Simulation summary

Q: What does r2SCAN meta-GGA give for CoTa6As2 (space group #189)?
A: The states at the Fermi level per eV per atom of its element (Ta 5d) is 0.86, the states at the Fermi level per eV per atom of its element (Co 3d) is 1.06, the states at the Fermi level per eV per atom of its element (As 4s) is 0.026 and the states at the Fermi level per eV per atom of its element (As 4p) is 0.19.

Task: estimate the r2SCAN meta-GGA result for ZnGa5Al4 (space group C2/m).
Answer: states at the Fermi level per eV per atom of its element (Zn 3d) 0.013, states at the Fermi level per eV per atom of its element (Ga 4s) 0.096, states at the Fermi level per eV per atom of its element (Ga 4p) 0.31 and states at the Fermi level per eV per atom of its element (Al 3p) 0.22

Q: What does r2SCAN+rVV10 give for TaSe5 (space group #63)?
A: The states at the Fermi level per eV per atom of its element (Ta 5d) is 0.34 and the states at the Fermi level per eV per atom of its element (Se 4p) is 0.20.

Task: estimate the r2SCAN meta-GGA result for In3RhSc3Ge2 (space group #189).
Answer: states at the Fermi level per eV per atom of its element (Sc 3d) 0.61, states at the Fermi level per eV per atom of its element (Rh 4d) 0.21, states at the Fermi level per eV per atom of its element (In 5s) 0.012, states at the Fermi level per eV per atom of its element (In 5p) 0.14, states at the Fermi level per eV per atom of its element (Ge 4s) 0.015 and states at the Fermi level per eV per atom of its element (Ge 4p) 0.061

Task: estimate the r2SCAN meta-GGA result for Hf2VGe2 (space group P4/mbm).
Answer: states at the Fermi level per eV per atom of its element (Hf 5d) 0.53, states at the Fermi level per eV per atom of its element (V 3d) 1.05, states at the Fermi level per eV per atom of its element (Ge 4s) 0.007 and states at the Fermi level per eV per atom of its element (Ge 4p) 0.068

Q: What does r2SCAN meta-GGA give for Sn3Ru4Sc (space group #139)?
A: The states at the Fermi level per eV per atom of its element (Sc 3d) is 0.16, the states at the Fermi level per eV per atom of its element (Ru 4d) is 0.24, the states at the Fermi level per eV per atom of its element (Sn 5s) is 0.009 and the states at the Fermi level per eV per atom of its element (Sn 5p) is 0.066.

Q: What does r2SCAN meta-GGA give for MgCa2Ba2 (space group #139)?
A: The states at the Fermi level per eV per atom of its element (Ba 5d) is 1.02 and the states at the Fermi level per eV per atom of its element (Ca 3d) is 0.53.

Task: estimate the r2SCAN meta-GGA result for FePdAs (space group P21/m).
Answer: states at the Fermi level per eV per atom of its element (Fe 3d) 0.56, states at the Fermi level per eV per atom of its element (Pd 4d) 0.34, states at the Fermi level per eV per atom of its element (As 4s) 0.046 and states at the Fermi level per eV per atom of its element (As 4p) 0.31